Simulation summary

## thallium-doped Si3Ge (P-4m2) with [Tl_Si] = 1.5×10²¹ cm⁻³ (4.17% of that sublattice), ordered alloy host, neutral dopants in a periodic supercell, site with 2 Si and 2 Ge neighbors, lattice fixed at undoped r2SCAN values, C_2v site, without spin-orbit coupling
LAK on r2SCAN geometries results
remark: not checked against measurements; another form is close in energy, and other methods may prefer it; the band is ill-defined at some k-points; the mass is rough, as the band is strongly mixed
band velocity at E_F normalised to the undoped value after correction for band folding by the dopant array: 0.96

## S-site-doped 2H-MoS2 (P63/mmc) with an atomic ratio C/(S + C) of 2.08% (7.7×10²⁰ cm⁻³), layered crystal in bulk form, neutral dopant superlattice, r2SCAN+rVV10 cell parameters of the undoped host, SOC excluded
HSE06 on r2SCAN+rVV10 geometries results
remark: not checked against measurements
normalized valence-band group velocity (to the undoped band), corrected for dopant-superlattice folding, at the one-hole-per-dopant level: 0.79
retained spectral weight of the unfolded valence band at the energy corresponding to one hole per dopant: 84 %
atom-projected C fraction of the valence band at E_F for a hole density equal to the dopant density: 1.4 %
percentage of valence-band character on the replaced atom in the pristine host at the Fermi energy set by one hole per dopant: 0.7 %

## CdTe (space group F-43m) doped with 4.5×10²⁰ cm⁻³ As occupying 3.12% of the Te sublattice, non-SOC calculation, ordered array of charge-neutral dopants, undoped r2SCAN+rVV10 cell parameters
r2SCAN results
remark: not checked against measurements
band velocity at E_F normalised to the undoped value after correction for band folding by the dopant array: 0.98
Bloch character of the unfolded band at the Fermi energy: 87 %
site-projected band weight on As (Fermi surface): 7.0 %
pre-doping band weight on the replaced atom at E_F: 2.6 %

## AlSb (F-43m) with 6.25% of the Sb atoms replaced by Si (1.1×10²¹ cm⁻³), non-SOC calculation, ordered array of charge-neutral dopants, undoped r2SCAN+rVV10 cell parameters
LAK on r2SCAN geometries results
remark: not checked against measurements
band velocity at E_F normalised to the undoped value after correction for band folding by the dopant array: 0.99
Bloch character of the unfolded band at the Fermi energy: 97 %
site-projected band weight on Si (Fermi surface): 4.5 %
pre-doping band weight on the replaced atom at E_F: 5.3 %

## GaAs (space group F-43m) doped with 6.9×10²⁰ cm⁻³ P occupying 3.12% of the As sublattice, periodic dopants in charge state q = 0, undoped lattice parameters from r2SCAN, w/o SOC
TASK on r2SCAN geometries results
remark: not checked against measurements
zone-folding-corrected conduction-band group velocity relative to the undoped band's, at the Fermi level that one electron per dopant would give: 0.99
retained spectral weight (unfolded conduction band, at the level for 1 electron/dopant): 99 %
P-projected weight of the conduction band at the E_F expected for one electron per dopant: 1.7 %
contribution of the replaced host atom to the conduction band before doping, at the Fermi level for one electron per dopant: 1.2 %

## BAs (F-43m) with 6.25% of the As atoms replaced by Si (2.3×10²¹ cm⁻³), periodic dopants in charge state q = 0, undoped lattice parameters from r2SCAN, w/o SOC
r2SCAN results
remark: not checked against measurements
band velocity at E_F normalised to the undoped value after correction for band folding by the dopant array: 0.97
Bloch character of the unfolded band at the Fermi energy: 90 %
site-projected band weight on Si (Fermi surface): 5.9 %
pre-doping band weight on the replaced atom at E_F: 3.5 %

## cubic BN (F-43m) with a 1.56% O fraction on the N sublattice (1.3×10²¹ cm⁻³), periodic dopants in charge state q = 0, undoped lattice parameters from r2SCAN, w/o SOC
TASK on r2SCAN geometries results
remark: not checked against measurements; the mass is rough, as the band is strongly mixed
band velocity at E_F normalised to the undoped value after correction for band folding by the dopant array: 0.98

## zinc-doped γ-InSe, R3m, with Zn substituting for 2% of the In atoms (3.4×10²⁰ /cm³), bulk, supercell with neutral dopants, site next to 3 Se and 1 In in the lower (−z) half-layer, fixed undoped r2SCAN+rVV10 lattice, Wyckoff site symmetry 3m, spin-orbit coupling omitted
r2SCAN on r2SCAN+rVV10 geometries results
remark: not checked against measurements; another form is close in energy, and other methods may prefer it
band velocity at E_F normalised to the undoped value after correction for band folding by the dopant array: 0.98
Bloch character of the unfolded band at the Fermi energy: 83 %
site-projected band weight on Zn (Fermi surface): 2.6 %
pre-doping band weight on the replaced atom at E_F: 0.6 %

## 4H-SiC (P63mc) with Zn on 2.78% of the C sites (1.3×10²¹ cm⁻³), periodic array of neutral dopants, site beside 4 Si (hexagonal), at the undoped r2SCAN lattice, site symmetry 3m, no spin-orbit coupling
LAK on r2SCAN geometries results
remark: not checked against measurements; another form is close in energy, and other methods may prefer it
normalized valence-band group velocity (to the undoped band), corrected for dopant-superlattice folding, at the one-hole-per-dopant level: 0.92
retained spectral weight of the unfolded valence band at the energy corresponding to one hole per dopant: 76 %
atom-projected Zn fraction of the valence band at E_F for a hole density equal to the dopant density: 0.4 %
percentage of valence-band character on the replaced atom in the pristine host at the Fermi energy set by one hole per dopant: 2.1 %

## AlP (F-43m) with 6.25% of the Al atoms replaced by Be (1.5×10²¹ cm⁻³), periodic dopants in charge state q = 0, undoped lattice parameters from r2SCAN, w/o SOC
LAK on r2SCAN geometries results
remark: not checked against measurements
band velocity at E_F normalised to the undoped value after correction for band folding by the dopant array: 1.01
Bloch character of the unfolded band at the Fermi energy: 90 %
site-projected band weight on Be (Fermi surface): 2.6 %
pre-doping band weight on the replaced atom at E_F: 1.1 %

## heavily lead-doped 3C-SiC (F-43m, doping concentration 1.5×10²¹ cm⁻³, 3.12% Si-site substitution), periodic dopants in charge state q = 0, undoped lattice parameters from r2SCAN, w/o SOC
LAK on r2SCAN geometries results
remark: not checked against measurements
zone-folding-corrected conduction-band group velocity relative to the undoped band's, at the Fermi level that one electron per dopant would give: 0.98
retained spectral weight (unfolded conduction band, at the level for 1 electron/dopant): 93 %
Pb-projected weight of the conduction band at the E_F expected for one electron per dopant: 2.2 %
contribution of the replaced host atom to the conduction band before doping, at the Fermi level for one electron per dopant: 2.3 %

## GaP (space group F-43m) doped with 3.9×10²⁰ cm⁻³ Be occupying 1.56% of the Ga sublattice, periodic dopants in charge state q = 0, undoped lattice parameters from r2SCAN, w/o SOC
TASK on r2SCAN geometries results
remark: not checked against measurements
band velocity at E_F normalised to the undoped value after correction for band folding by the dopant array: 0.99
Bloch character of the unfolded band at the Fermi energy: 99 %
site-projected band weight on Be (Fermi surface): 0.4 %
pre-doping band weight on the replaced atom at E_F: 0.4 %

## AlAs (F-43m) with S on 1.56% of the As sites (3.4×10²⁰ cm⁻³), periodic array of neutral dopants, at the undoped r2SCAN lattice, no spin-orbit coupling
r2SCAN results
remark: not checked against measurements
band velocity at E_F normalised to the undoped value after correction for band folding by the dopant array: 0.99
Bloch character of the unfolded band at the Fermi energy: 96 %
site-projected band weight on S (Fermi surface): 2.4 %
pre-doping band weight on the replaced atom at E_F: 0.7 %

## W-site-doped 2H-WSe2 (P63/mmc) with an atomic ratio Re/(W + Re) of 2% (3.2×10²⁰ cm⁻³), bulk, supercell with neutral dopants, fixed undoped r2SCAN+rVV10 lattice, Wyckoff site symmetry mm2, spin-orbit coupling omitted
LAK on r2SCAN+rVV10 geometries results
remark: not checked against measurements; another form is close in energy, and other methods may prefer it
zone-folding-corrected conduction-band group velocity relative to the undoped band's, at the Fermi level that one electron per dopant would give: 0.94
retained spectral weight (unfolded conduction band, at the level for 1 electron/dopant): 80 %
Re-projected weight of the conduction band at the E_F expected for one electron per dopant: 5.2 %
contribution of the replaced host atom to the conduction band before doping, at the Fermi level for one electron per dopant: 1.3 %

## BP (F-43m) with C on 6.25% of the P sites (2.7×10²¹ cm⁻³), periodic array of neutral dopants, at the undoped r2SCAN lattice, no spin-orbit coupling
HSE06 on r2SCAN geometries results
remark: not checked against measurements
band velocity at E_F normalised to the undoped value after correction for band folding by the dopant array: 1.01
Bloch character of the unfolded band at the Fermi energy: 98 %
site-projected band weight on C (Fermi surface): 4.1 %
pre-doping band weight on the replaced atom at E_F: 3.6 %